MoTiNa2O6 in P4/mmm
functional: GGA-PBE
ρ: 4.042 g/cm³
avg. NN distance r_NN: 2.048 Å
unit cell dimension a: 3.877 Å
unit cell dimension c: 7.811 Å
mean distance between the sodium site and the 4 closest atoms: 2.584 Å

Pt2CoHfSi4 in Pm
functional: GGA-PBEsol
ρ: 10.66 g/cm³
avg. NN distance r_NN: 2.369 Å
unit cell dimension a: 5.523 Å
length of lattice vector b: 3.676 Å
unit cell dimension c: 5.778 Å
lattice parameter β (conventional cell): 100.7 deg

Ni3Co4W in P-4m2
functional: GGA-PBEsol
ρ: 11.34 g/cm³
avg. NN distance r_NN: 2.463 Å
unit cell dimension a: 3.543 Å
unit cell dimension c: 6.946 Å
mean distance between the tungsten site and the 12 closest atoms: 2.511 Å

CSiO4 in Imm2
functional: r²SCAN
ρ: 2.340 g/cm³
avg. NN distance r_NN: 1.428 Å
unit cell dimension a: 4.814 Å
length of lattice vector b: 7.538 Å
unit cell dimension c: 8.143 Å
mean distance between the carbon site and the 4 closest atoms: 1.374 Å